compound, space group, system, method, remark, result
a-InGaZnO4, -, "O atom (bonded to 2 Ga and 2 Zn; 2.80 Å from the defect) at an O vacancy (charge +2; the missing O was bonded to 2 Ga and 1 Zn; nearest metals Ga at 2.3 Å, Zn at 2.4 Å, Ga at 2.4 Å, Ga at 3.1 Å and In at 3.5 Å)", r2SCAN, such values missed their lab check; a learned potential made the glass, quadrupole coupling C_Q of ¹⁷O 4.21 MHz; field-gradient asymmetry η 0.46
diamond-cubic Ge, Fd-3m, "interstitial Ti, in its lowest form at each charge", HSE06, -, "change in formation energy at a hydrostatic volume change of -1.5% (charge +2, Fermi level at the valence band top) 112 meV; change in formation energy at a hydrostatic volume change of +1.5% (charge +2, Fermi level at the valence band top) -106 meV; change in formation energy at -2% biaxial strain in the (001) plane in the most favourable orientation (charge +2, Fermi level at the valence band top) 396 meV; change in formation energy at +2% biaxial strain in the (001) plane in the most favourable orientation (charge +2, Fermi level at the valence band top) 171 meV; change in formation energy at -1% strain under uniaxial stress along [110] in the most favourable orientation (charge +2, Fermi level at the valence band top) 181 meV; change in formation energy at +1% strain under uniaxial stress along [110] in the most favourable orientation (charge +2, Fermi level at the valence band top) 38 meV"
D022 VNi3, I4/mmm, -, r2SCAN, not checked against measurements, squared Drude plasma energy (along a) 15.0 eV²; squared Drude plasma energy (along c) 15.5 eV²
gas-phase PH3⁺ formation via e⁻ + ZrF4(PH3) → ZrF4 + PH3⁺ + 2e⁻, -, -, r²SCAN-D4//ωB97X-D3(BJ), not checked against measurements, thermochemical threshold energy at 0 K 10.04 eV
cubic boron arsenide, -, "carbon-for-boron substitution, charge +1, no free-carrier scattering, 1e20 defects/cm³", PBEsol (partly with r²SCAN force constants) + T-matrix and Boltzmann transport, the same calculation in r2SCAN missed its lab check on dopants that give free carriers, reduction of the lattice thermal conductivity at 300 K 46 %; added thermal resistivity at 300 K 0.69 m K/kW
gaseous [GaMe2F]2, -, -, PBE0-D3(BJ), -, dipole moment 0.00 D; HOMO energy -7.76 eV; calculated HOMO-LUMO gap 7.36 eV; zero-point energy 391.2 kJ/mol; standard entropy at 298 K 503 J/(mol K); harmonic wavenumber of the strongest infrared band 426 cm-1
α-quartz silica, -, "fluorine interstitial, charge 0, spin 1/2, about C1 symmetry, nucleus: O with 2 Si at 1.60 to 1.62 Å, 2.57 Å from the atom with the most spin", r²SCAN on HSE06 geometries, in a test radical the isotropic part was over 25% off the all-electron value, isotropic ¹⁷O hyperfine coupling a -13.9 MHz; axial ¹⁷O hyperfine coupling b (A∥ = a + 2b) -7.84 MHz
reaction RhCp(CO)2* + O* → Rh(CO)2* + cyclo[CH(O)CHCHCHCH]* on Rh(111), -, -, optB88-vdW//rev-vdW-DF2, "the same calculation in rev-vdW-DF2 missed its lab check; only an estimate, as no saddle converged", activation barrier from the separately adsorbed reactants 1.97 eV
aqueous equilibrium [Ni(H2O)6]²⁺ + C10H12N2O8⁴⁻ ⇌ [Ni(C10H12N2O8)(H2O)]²⁻ + 5 H2O, -, "ligand, in any protonation state: ethylenediaminetetraacetate", PBE0-D3(BJ)/SMD//B3LYP-D4 with 12 explicit outer waters, the same calculation in ωB97M-V/SMD missed its lab check; the method's mean absolute error on like measurements is 2.2 log units; a species may have a lower form, log10 of the binding constant at 25 °C 36.9
BN, F-43m, "interstitial B, charge +2, spin 1/2, about C3v symmetry, nucleus: B with 4 N at 1.47 to 1.71 Å and 1 B at 1.72 Å, 1.72 Å from the atom with the most spin, mean of 3 alike", PBEsol on HSE06 geometries, this charge is never the stable one, isotropic ¹¹B hyperfine coupling a -3.47 MHz; axial ¹¹B hyperfine coupling b (A∥ = a + 2b) 3.75 MHz; quadrupole coupling eQVzz/h of ¹¹B -2.45 MHz; net spin on the atom (in its Voronoi cell) 0.024 electrons
amorphous HfO2 with a surface OH density of 6.7 nm⁻², -, "C atom (bonded to H and 2 C; one of 5 alike) of intact adsorbed PhSH, coverage 0.84 per nm²", HSE06 ΔSCF on r²SCAN+rVV10 geometries, "its lab check passed, but had no case like this; one small patch, and a learned potential made the glass", "core-level C 1s binding energy (from the vacuum level of the adsorbate-free surface, calibrated to one measured line) 289.70 eV"
one Hf atom on free-standing monolayer 1T-SnS2 with one S vacancy in the upper face, -, -, RPBE on r²SCAN+rVV10 geometries, "not checked against measurements; may not be converged; a trap on the path costs more to leave; from below, a trap on the path costs more to leave; the highest hop lies on one face, not in the crossing", barrier to pass through the sheet from where it lands (from above) 0.55 eV; barrier to pass through the sheet from where it lands (from below) 1.43 eV